[DD-PBE0 on HSE06 geometries] monoclinic HfO2 [P21/c], Ba on Hf's site next to interstitial H, charge 0, spin 1/2, about C1 symmetry, nucleus: Hf with 7 O at 1.98 to 2.35 Å, 2.28 Å from the atom with the most spin (remark: this charge is never the stable one; the isotropic part lacks core polarization): Hf-177 isotropic HFCC = -19.7 MHz, ¹⁷⁷Hf anisotropic hyperfine parameter b (A∥ = a + 2b) = -0.58 MHz